Calculated properties

Q: What does GGA-PBEsol give for a neutral Nb-on-Ta antisite (site 2 of 2) in Ta2Nb3VC3 (P3m1) (36-atom cell, from the pure elements)?
A: The E$_{form}$ is 0.19 eV.

Task: estimate the LDA result for a (100) slab of orthorhombic Ti$_2$TaRu$_3$ (Cmmm) (8.7 Å film) (remark: doubtful: it includes the strain energy of another functional's geometry).
Answer: surface energy 2.75 J/m²